{"formula": "the reaction HI* → H* + I* on Ru(0001) precovered with 6.9 Cl per nm²", "case": "1.02 nm² cell", "xc": "r2SCAN+rVV10//rev-vdW-DF2", "remark": "the same calculation in rev-vdW-DF2 missed its lab check on clean surfaces' barriers; any barrier to entering the layer is left out", "energy of the transition state relative to the gas-phase reactant [eV]": -0.21}
{"formula": "dissociation of adsorbed SiH3N(CH3)2 into adsorbed SiH2N(CH3)2 and adsorbed H on the Si-terminated (011) surface of IrSi (b < a < c setting) precovered with 5.1 F per nm²", "case": "1.57 nm² cell", "xc": "RPBE//rev-vdW-DF2", "remark": "any barrier to entering the layer is left out; only an estimate, as no saddle converged", "energy of the transition state relative to the gas-phase reactant [eV]": 0.09}
{"formula": "AlH(CH3)2* → Al(CH3)2* + H* on F-precovered Al/Ir-terminated IrAl(110) (9.8 F/nm²)", "case": "1.02 nm² cell", "xc": "optB88-vdW//rev-vdW-DF2", "remark": "the same calculation in rev-vdW-DF2 missed its lab check on clean surfaces' barriers; the layer has a lower arrangement that the search missed; the saddle has no imaginary mode on a rigid slab; the surface itself rearranges; the layer rearranges into a higher form than its reference, and a lower one may exist; the search may have missed a lower arrangement of the layer; may include a further rebuilding of the surface", "energy of the transition state relative to the gas-phase reactant [eV]": -3.59}
{"formula": "the reaction PtF6* → PtF5* + F* on Si-terminated PtSi(011) (axes b < a < c) precovered with 2.5 H per nm²", "case": "1.58 nm² cell", "xc": "rev-vdW-DF2", "remark": "this method missed its lab check on clean surfaces' barriers; any barrier to entering the layer is left out; further bonds break past the saddle", "energy of the transition state relative to the gas-phase reactant [eV]": -6.42}
{"formula": "reaction Ir(C2H4)2(Cp)* → Ir(cyclo[CCHCHCHCH])(C2H4)2* + H* on Ir(211) precovered with 7.7 NH per nm²", "case": "1.82 nm² cell", "xc": "RPBE//rev-vdW-DF2", "remark": "any barrier to entering the layer is left out; the top lies below the separated reactants or products", "energy of the transition state relative to the gas-phase reactant [eV]": 1.34}
{"formula": "SiH3Cl* → SiH3* + Cl* on Si-terminated C54-TiSi2(111) with preadsorbed CH3 at 10.3 nm⁻²", "case": "1.36 nm² cell", "xc": "optB88-vdW//rev-vdW-DF2", "remark": "the same calculation in rev-vdW-DF2 missed its lab check on clean surfaces' barriers; the layer has a lower arrangement that the search missed; the surface itself rearranges; counts from the reactant's rearranged layer; the top may be too high, as its layer is in a higher form than the reactant's; may include a further rebuilding of the surface; the barrier may be too low, as DFT didn't follow the whole path", "energy of the transition state relative to the gas-phase reactant [eV]": 2.26}
{"formula": "N2H4(ads) → NH2NH(ads) + H(ads) on Mo(110) at a C6H6 precoverage of 1.1 nm⁻²", "case": "1.75 nm² cell", "xc": "optB88-vdW//rev-vdW-DF2", "remark": "the same calculation in rev-vdW-DF2 missed its lab check on clean surfaces' barriers; any barrier to entering the layer is left out", "energy of the transition state relative to the gas-phase reactant [eV]": -0.99}
{"formula": "reaction Rh(EtCp)(chd)* → Rh(chd)* + (EtCp)* on Rh(111) precovered with 7.6 CO per nm²", "case": "1.57 nm² cell, chd: 1,3-cyclohexadiene", "xc": "RPBE//rev-vdW-DF2", "remark": "a lower path may have been missed; any barrier to entering the layer is left out; DFT didn't follow the whole path", "energy of the transition state relative to the gas-phase reactant [eV]": 1.60}